DFT results

r²SCAN predicts that Co$_{2}$Pt$_{2}$GeSi (P4mm) has a shear elastic modulus of 51.4 GPa, a Young's modulus E of 142 GPa, a Poisson's ratio (μ) of 0.39, a mass density of 12.8 g/cm^3, a bulk modulus of elasticity of 207 GPa and an A$_{U}$ of 0.42.
r²SCAN predicts that Ca$_{2}$Pt$_{3}$GaSi$_{4}$ (P-4m2) has a shear elastic modulus of 37.3 GPa, a Young's modulus E of 102 GPa, a Poisson's ratio (μ) of 0.36, a mass density of 8.04 g/cm^3, a bulk modulus of elasticity of 122 GPa and an A$_{U}$ of 0.34.
r2SCAN+rVV10 predicts that ScGeTe$_{3}$ (P2$_{1}$/m) has a shear elastic modulus of 8.2 GPa, a Young's modulus E of 22.9 GPa, a Poisson's ratio (μ) of 0.40, a mass density of 5.69 g/cm^3, a bulk modulus of elasticity of 38.3 GPa and an A$_{U}$ of 11.
r2SCAN+rVV10 predicts that K$_{3}$AgSn$_{3}$Se$_{8}$ (P4/nbm) has a shear elastic modulus of 12.6 GPa, a Young's modulus E of 31.8 GPa, a Poisson's ratio (μ) of 0.26, a mass density of 4.60 g/cm^3, a bulk modulus of elasticity of 21.7 GPa and an A$_{U}$ of 0.43. In experiments on it, the density is 4.592 g/cm³ (tetragonal, single crystal, calculated from X-ray cell).
r²SCAN gives Mg$_{6}$Sn$_{2}$Si (Immm) a shear elastic modulus of 39.8 GPa, a Young's modulus E of 94.3 GPa, a Poisson's ratio (μ) of 0.18, a mass density of 3.14 g/cm^3, a bulk modulus of elasticity of 49.6 GPa and an A$_{U}$ of 0.03.
r²SCAN gives LaY$_{2}$Ag$_{3}$ (P4/mmm) a shear elastic modulus of 23.8 GPa, a Young's modulus E of 63.8 GPa, a Poisson's ratio (μ) of 0.34, a mass density of 7.08 g/cm^3, a bulk modulus of elasticity of 65.7 GPa and an A$_{U}$ of 0.41.
r2SCAN+U predicts that Ag$_{3}$FeV$_{2}$O$_{8}$ (C2/c) has a shear elastic modulus of 21.9 GPa, a Young's modulus E of 60.9 GPa, a Poisson's ratio (μ) of 0.39, a mass density of 5.63 g/cm^3, a bulk modulus of elasticity of 84.2 GPa and an A$_{U}$ of 1.8.
r²SCAN predicts that La2Ru5Si4 (Fmmm) has a shear elastic modulus of 84.8 GPa, a Young's modulus E of 216 GPa, a Poisson's ratio (μ) of 0.27, a mass density of 7.69 g/cm^3, a bulk modulus of elasticity of 155 GPa and an A$_{U}$ of 0.17.
r²SCAN gives Ta$_{3}$W (Pm-3n) a shear elastic modulus of 32.4 GPa, a Young's modulus E of 92.8 GPa, a Poisson's ratio (μ) of 0.43, a mass density of 17 g/cm^3, a bulk modulus of elasticity of 228 GPa and an A$_{U}$ of 1.2.
r²SCAN predicts that Sc4ZrP5 (Immm) has a shear elastic modulus of 76.8 GPa, a Young's modulus E of 187 GPa, a Poisson's ratio (μ) of 0.22, a mass density of 3.79 g/cm^3, a bulk modulus of elasticity of 111 GPa and an A$_{U}$ of 0.35.
r²SCAN predicts that iron mercury thiocyanate (I-4) has a shear elastic modulus of 4.4 GPa, a Young's modulus E of 11.3 GPa, a Poisson's ratio (μ) of 0.28, a mass density of 2.87 g/cm^3, a bulk modulus of elasticity of 6.1 GPa and an A$_{U}$ of 3.2.
r²SCAN predicts that Ca2Cu2Sn (C2/c) has a shear elastic modulus of 28.8 GPa, a Young's modulus E of 73.8 GPa, a Poisson's ratio (μ) of 0.28, a mass density of 4.95 g/cm^3, a bulk modulus of elasticity of 55.9 GPa and an A$_{U}$ of 0.30.
r²SCAN predicts that TiRhPt (P6$_{3}$/mmc) has a shear elastic modulus of 59.9 GPa, a Young's modulus E of 166 GPa, a Poisson's ratio (μ) of 0.38, a mass density of 13 g/cm^3, a bulk modulus of elasticity of 234 GPa and an A$_{U}$ of 1.4.
r²SCAN predicts that Ca3Be2(HPO4)2(PO4)2·4H2O (P-1) has a shear elastic modulus of 35.2 GPa, a Young's modulus E of 87.7 GPa, a Poisson's ratio (μ) of 0.24, a mass density of 2.58 g/cm^3, a bulk modulus of elasticity of 56.5 GPa and an A$_{U}$ of 0.67. Measurements on it find a density of 2.54 g/cm³ (parafransoletite, specific gravity).
r²SCAN gives V-phase Nb$_{4}$Ni$_{4}$Si$_{7}$ a shear elastic modulus of 119 GPa, a Young's modulus E of 301 GPa, a Poisson's ratio (μ) of 0.26, a mass density of 6.80 g/cm^3, a bulk modulus of elasticity of 211 GPa and an A$_{U}$ of 0.06.
r2SCAN+rVV10 gives NiP$_{2}$Se$_{6}$ (C2) a shear elastic modulus of 13.6 GPa, a Young's modulus E of 34.8 GPa, a Poisson's ratio (μ) of 0.27, a mass density of 4.68 g/cm^3, a bulk modulus of elasticity of 22.5 GPa and an A$_{U}$ of 5.3.
r2SCAN+rVV10 predicts that CuSe$_{6}$F$_{2}$ (P-1) has a shear elastic modulus of 10.0 GPa, a Young's modulus E of 26.2 GPa, a Poisson's ratio (μ) of 0.30, a mass density of 4.81 g/cm^3, a bulk modulus of elasticity of 17.9 GPa and an A$_{U}$ of 4.1.
r²SCAN predicts that SrMgAu (P4/nmm) has a shear elastic modulus of 15.1 GPa, a Young's modulus E of 40.5 GPa, a Poisson's ratio (μ) of 0.34, a mass density of 6.38 g/cm^3, a bulk modulus of elasticity of 42.3 GPa and an A$_{U}$ of 0.40.
r2SCAN+U+rVV10 predicts that KTi2Cl6 (#12) has a shear elastic modulus of 10.3 GPa, a Young's modulus E of 26.8 GPa, a Poisson's ratio (μ) of 0.31, a mass density of 2.38 g/cm^3, a bulk modulus of elasticity of 21.2 GPa and an A$_{U}$ of 1.4.
r2SCAN+rVV10 gives C$_{10}$H$_{10}$CdCl$_{2}$N$_{2}$ (P2$_{1}$/c) a shear elastic modulus of 5.5 GPa, a Young's modulus E of 14.7 GPa, a Poisson's ratio (μ) of 0.33, a mass density of 2.02 g/cm^3, a bulk modulus of elasticity of 13.3 GPa and an A$_{U}$ of 3.9.
r²SCAN gives EuMgF$_{4}$ (Cmcm) a shear elastic modulus of 32.4 GPa, a Young's modulus E of 81.6 GPa, a Poisson's ratio (μ) of 0.26, a mass density of 5.20 g/cm^3, a bulk modulus of elasticity of 50.6 GPa and an A$_{U}$ of 1.9. Measurements on it find a density of 5.21 g/cm³ (X-ray density, X-ray powder diffraction).
r²SCAN predicts that CaSn2O4 (Imma) has a shear elastic modulus of 19.1 GPa, a Young's modulus E of 52.9 GPa, a Poisson's ratio (μ) of 0.39, a mass density of 5.27 g/cm^3, a bulk modulus of elasticity of 74.7 GPa and an A$_{U}$ of 22.
r²SCAN gives NaBiO$_{2}$ (C2/c) a shear elastic modulus of 24.7 GPa, a Young's modulus E of 63.1 GPa, a Poisson's ratio (μ) of 0.28, a mass density of 7.07 g/cm^3, a bulk modulus of elasticity of 41.8 GPa and an A$_{U}$ of 1.7.
r²SCAN gives VMn$_{2}$Al$_{5}$ (I4/mmm) a shear elastic modulus of 95.4 GPa, a Young's modulus E of 221 GPa, a Poisson's ratio (μ) of 0.16, a mass density of 4.37 g/cm^3, a bulk modulus of elasticity of 109 GPa and an A$_{U}$ of 0.33.
r²SCAN predicts that MgCdGe$_{2}$P$_{4}$ (I-4) has a shear elastic modulus of 37.0 GPa, a Young's modulus E of 94.9 GPa, a Poisson's ratio (μ) of 0.28, a mass density of 3.79 g/cm^3, a bulk modulus of elasticity of 72.6 GPa and an A$_{U}$ of 0.74.
r²SCAN gives LaRhSi$_{2}$ (Cmcm) a shear elastic modulus of 51.3 GPa, a Young's modulus E of 135 GPa, a Poisson's ratio (μ) of 0.31, a mass density of 6.40 g/cm^3, a bulk modulus of elasticity of 120 GPa and an A$_{U}$ of 0.28.
r²SCAN gives RuSi$_{4}$P$_{4}$ (P1) a shear elastic modulus of 96.1 GPa, a Young's modulus E of 231 GPa, a Poisson's ratio (μ) of 0.20, a mass density of 3.70 g/cm^3, a bulk modulus of elasticity of 128 GPa and an A$_{U}$ of 0.51.
r2SCAN+U predicts that ScV2O6 (Cm) has a shear elastic modulus of 36.3 GPa, a Young's modulus E of 100 GPa, a Poisson's ratio (μ) of 0.38, a mass density of 3.99 g/cm^3, a bulk modulus of elasticity of 135 GPa and an A$_{U}$ of 11.
r²SCAN predicts that CaCrFeP2 (I-4m2) has a shear elastic modulus of 46.6 GPa, a Young's modulus E of 111 GPa, a Poisson's ratio (μ) of 0.19, a mass density of 4.23 g/cm^3, a bulk modulus of elasticity of 54.1 GPa and an A$_{U}$ of 1.1.
r²SCAN gives Pd$_{2}$ZrSi (Cmcm) a shear elastic modulus of 71.7 GPa, a Young's modulus E of 190 GPa, a Poisson's ratio (μ) of 0.32, a mass density of 8.60 g/cm^3, a bulk modulus of elasticity of 179 GPa and an A$_{U}$ of 0.39.
r2SCAN+rVV10 gives BeBrCl (Ima2) a shear elastic modulus of 8.0 GPa, a Young's modulus E of 19.7 GPa, a Poisson's ratio (μ) of 0.23, a mass density of 2.85 g/cm^3, a bulk modulus of elasticity of 10.4 GPa and an A$_{U}$ of 2.8.
r²SCAN gives ordered Sr$_{0.5}$Ca$_{0.5}$Sn$_{2}$ (F-43m) a shear elastic modulus of 24.1 GPa, a Young's modulus E of 60.8 GPa, a Poisson's ratio (μ) of 0.26, a mass density of 5.65 g/cm^3, a bulk modulus of elasticity of 42.5 GPa and an A$_{U}$ of 0.09.